{"compound": "bismuth selenobromide", "space_group": "P21/m", "method": "LDA", "volume [Å³/atom]": 29.9}
{"compound": "Re3Si", "space_group": "Pm-3n", "method": "HISS", "computed band gap [eV]": 0.00}
{"compound": "AsRhSe", "space_group": "Pmn21", "method": "r2SCAN", "highest zone-centre vibration of the computed cell [cm⁻¹]": 282.8}
{"compound": "cubic cesium hafnium bromide", "system": "started as Fm-3m", "method": "r2SCAN+D3(BJ)", "static permittivity": 6.1}
{"compound": "AgAl2Zn4", "space_group": "C2/m", "method": "HSE06", "computed band gap [eV]": 0.00}
{"compound": "Ruddlesden-Popper Ba2O4Zr", "space_group": "I4/mmm", "system": "+1% uniaxial strain along [100]", "method": "GLLB-SC", "computed smallest direct gap [eV]": 6.012}
{"compound": "ordered Mg0.5Zn0.5S0.5Se0.5", "space_group": "Pmm2", "method": "r2SCAN", "longest distance from Zn to its first shell of neighbours [Å]": 2.452}
{"compound": "Ag2GaScS4", "space_group": "I-4", "system": "on the lattice of Ag2GaAlS4", "method": "PBEsol", "computed band gap [eV]": 1.77}